## Ni at the Σ11 (113)[1-10] symmetric tilt grain boundary in bcc Mo, substituting for Mo 1.5 Å from the boundary plane, one solute atom per 0.99 nm²
r2SCAN results
remark: this method missed its lab check
solute segregation energy, referenced to a substitutional site in bulk Mo (negative values favour segregation): -0.99 eV

## reaction Co(tmeda)Cl2* → CoCl2* + tmeda* on Si-terminated CoSi2(111) precovered with 2.7 N(CH3)2 per nm², 1.49 nm² cell, tmeda: tetramethylethylenediamine
optB88-vdW//rev-vdW-DF2 results
remark: the same calculation in rev-vdW-DF2 missed its lab check on clean surfaces' barriers; DFT didn't follow the whole path; further bonds break past the saddle
TS energy vs. gas-phase reactant: -1.20 eV

## m-HfO₂(1̄11) surface, modified from bare by replacing O with 2 Cl (0.8 nm⁻²), recoil ejection of HfCl from the surface, kick along the outward normal to the group HfCl as a whole with ligands that it shared with its neighbours, which has 5 Hf-O, 1 Hf-Cl and 1 Cl-Hf bonds to the surface and whose Hf lies 1.77 Å below the highest atom, 1.31 nm² cell at 0 K, one trajectory after a recoil of 19.6 eV
r2SCAN molecular dynamics results
remark: may be off, as the trajectory didn't conserve energy well
potential energy gained by the system at time 13.9 fs: 1.88 eV
potential energy gained by the system at time 25.55 fs: 4.14 eV
potential energy gained by the system at time 41.04 fs: 6.60 eV
potential energy gained by the system at time 57.25 fs: 8.62 eV
potential energy gained by the system at time 77.99 fs: 11.10 eV
potential energy gained by the system at time 108.08 fs: 12.74 eV

## (101) surface of α-cristobalite SiO₂ with 4.9 Q³ silanols/nm², band of the rock of CH3 bonded to N (the highest in wavenumber of 3 such; 3 modes per cell) at the reacting site after the step Hf-O-H* + Hf(NMe2)4 → Hf-O-Hf(NMe2)3* + HNMe2 (earlier: HfCl4 binds at O-H and loses Cl as HCl, then H2O replaces the grafted group's Cl with OH, releasing HCl (three times)), 1.6 nm² cell
rev-vdW-DF2 results
remark: such values missed their lab check in r2SCAN+rVV10; the product may have lower forms
intensity-weighted band center in the harmonic approximation: 1242 cm⁻¹

## bare Ag(111), reaction MoCl5 → MoCl4* + Cl* (dissociative adsorption), 1.15 nm² cell
transition-state theory on RPBE//r2SCAN+rVV10 results
remark: r2SCAN+rVV10 missed its lab check on barriers
log10 k (s⁻¹) for barrier crossing from the adsorbed state, 100 °C: 8.6
log10 k (s⁻¹) for barrier crossing from the adsorbed state, 200 °C: 9.5
log10 k (s⁻¹) for barrier crossing from the adsorbed state, 300 °C: 10.1
log10 k (s⁻¹) for barrier crossing from the adsorbed state, 400 °C: 10.5

## a-Ga₂O₃, Ga atom (bonded to 4 O; 3.28 Å from the defect) at an O vacancy with one H 2.5 Å away (charge -1; as H on metal; the missing O was bonded to 3 Ga; the metals nearest to the vacant site are Ga at 1.1 Å, Ga at 1.6 Å, Ga at 2.5 Å, Ga at 3.1 Å and Ga at 3.4 Å)
r2SCAN results
remark: such values missed their lab check; a learned potential made the glass; metals trap two of the electrons
C_Q(⁷¹Ga): 23.2 MHz
EFG asymmetry parameter η: 0.20

## the aqueous cleavage of the Si-Cl bond of SiCl2(OH)-Cl by water (helped by HF), 3 further explicit waters, etchant at 1 mol/L, associative path
ωB97M-V/SMD//B3LYP-D4 results
remark: this method missed its lab check; another of the molecules may react from a side branch more easily
largest free energy barrier at 25 °C measured from the reactants or any preceding minimum: 47.6 kJ mol⁻¹
log10 of the Eyring rate constant per bond (s⁻¹) at 25 °C and 1 M etchant: 4.4

## clean Al(111), surface Al atom (bonded to 9 Al, and to Co of the adsorbate; 0.2 Å above the adsorbate-free surface's top heavy atom; one of 3 alike) beside intact adsorbed CoCp(CO)2, coverage 0.91 per nm²
r2SCAN on r2SCAN+rVV10 geometries results
remark: partly dissociated, with a bond stretched by over 18%
ground-state QTAIM charge of Al: 0.56 e
final-state Bader charge of Al, including the core-hole charge: -1.01 e
range of initial-state Al 2p3/2 core-level shifts among like atoms (max − min): 0.14 eV

## amorphous oxide of Ga and Zn in the atomic ratio 1:2, Zn atom (bonded to 4 O; 3.91 Å from the defect) at an O vacancy holding one H (charge -1; as H on metal; the missing O was bonded to 1 Ga and 2 Zn; nearest metals Zn at 1.4 Å, Ga at 1.6 Å, Zn at 2.3 Å, Zn at 3.2 Å and Zn at 3.3 Å)
r2SCAN results
remark: not checked against measurements; a learned potential made the glass; metals trap two of the electrons, and in HSE06 such forms are almost never as stable as charge +1; without the cell's charged background, about 0.2 eV higher per unit of positive charge; with the core hole its sign may differ
initial-state Zn 1s core-level binding energy shift relative to the Zn average in the defect-free film: -0.15 eV
defect-induced initial-state shift in the Zn 1s binding energy of the same atom: 0.01 eV

## amorphous In-Ga-Zn-O (In:Ga:Zn = 1:4:1), O atom (neighbours Ga at 1.88 Å (which has 5 O), Zn at 1.95 Å (4 O), Zn at 2.00 Å (4 O), In at 2.42 Å (6 O)), defect-free, quenched sample 3
r2SCAN results
remark: not checked against measurements; a learned potential made the glass
initial-state O 1s core-level binding energy shift relative to the O average in the defect-free film: -0.37 eV

## amorphous oxide of In and Ga in the atomic ratio 1:2, O atom (bonded to 1 In and 2 Ga; 2.79 Å from the defect) at an O vacancy (charge +2; the missing O was bonded to 3 Ga; nearest metals Ga at 2.0 Å, Ga at 2.1 Å, Ga at 2.2 Å, In at 3.2 Å and Ga at 3.7 Å)
r2SCAN results
remark: not checked against measurements; a learned potential made the glass; includes a lasting rearrangement of the glass; without the cell's charged background, about 0.2 eV higher per unit of positive charge; with the core hole its sign may differ
initial-state O 1s core-level binding energy shift relative to the O average in the defect-free film: -0.32 eV
defect-induced initial-state shift in the O 1s binding energy of the same atom: -0.28 eV

## amorphous In-Zn oxide (In:Zn = 1:2), Zn atom (neighbours O at 1.91, 1.99 and 2.11 Å; H at 1.63 Å; nearest metal Zn at 2.67 Å; 1.63 Å from the defect) at an O vacancy holding one H (charge +1; as H on metal; the missing O was bonded to 1 In and 3 Zn; nearest metals Zn at 1.9 Å, Zn at 1.9 Å, In at 2.4 Å, Zn at 2.8 Å and In at 3.0 Å)
HSE06 on r2SCAN geometries results
remark: such values missed their lab check; a learned potential made the glass; includes a lasting rearrangement of the glass
QCC C_Q for Zn-67: 22.3 MHz
EFG asymmetry parameter η: 0.63